First-principles data

formula & case & method & ground-state spin multiplicity \\
\hline
gaseous MoCl3I & name: trichloroiodomolybdenum & ωB97M-V//ωB97X-D3(BJ) & 3 \\